DFT results

| Compound | Symmetry | System | Functional | Remark | Result |
|---|---|---|---|---|---|
| Fe3CoPt4 | P4/mmm | - | EAM (force field) | - | B0 218 GPa |
| Cd2ZnS2Te | P3m1 | (11-20) surface, film thickness 10.4 Å | r2SCAN+D3(BJ) | - | theoretical energy band gap 1.47 eV |
| Cs3BP2 | C2/c | (1 1 0) surface, film thickness 19.8 Å | GGA-PBEsol | - | conduction band minimum below the vacuum level 1.13 eV |
| Mg4Rh8AlSi3 | Pm-3m | - | r²SCAN | - | D(E) averaged from about 0.4 eV below to about 0.4 eV above EF 0.217 states/eV per atom; ΔH_mix relative to MgRh2Si (Fm-3m) and MgRh2Al (Fm-3m) -27.31 meV per atom |
| ScAl2Si | I-4m2 | - | HSE | doubtful: it includes the strain energy of another functional's geometry | heat of formation -0.41 eV atom⁻¹ |
| Zr5Se4 | I4/m | (0 0 1) surface, film thickness 7.2 Å | PET-MAD-S 1.6 (machine-learned potential) | - | surface formation energy 1.28 J/m2 |
| Y3GaSe4S2 | P1 | - | HSE | - | ρ 4.773 g/cm³; nearest-neighbor distance averaged over all atoms 2.551 Å; cell parameter a 6.644 Å; length of lattice vector b 8.726 Å; c-axis length 8.809 Å; mean S NN distance 2.505 Å |
| BaAu2InSn | - | (100) surface slab, ca. 9 Å thick, outermost gold exchanged for palladium | GGA-PBEsol | - | nearest-neighbor distance averaged over all atoms 2.824 Å; thickness d from the bottommost to the topmost atom 7.121 Å; separation between a replacement atom and the closest atom in the rest of the thin film 2.610 Å |
| Au8In | C2/m | - | GGA-PBEsol | - | cell parameter a 9.565 Å; length of lattice vector b 8.694 Å; c-axis length 4.183 Å; ρ 17.92 g/cm³; nearest-neighbor distance averaged over all atoms 2.869 Å; angle β between the conventional lattice vectors a and c 115.7 deg |
| fluorite-type platinum dialuminide | Fm-3m | Ge_Pt center, site fraction 1/16 | r2SCAN+SOC | doubtful | substitution energy E_sub 2.02 eV |
| wurtzite magnesium telluride | P63mc | Ge_Te center, site fraction 1/18 | r2SCAN+rVV10 | - | net spin magnetisation per cell 2 μ_B; maximum local spin moment 0.696 μ_B |
| FeSb2O6 | - | (100) film, about 9 Å thick | HSE | - | theoretical energy band gap 0.00 eV |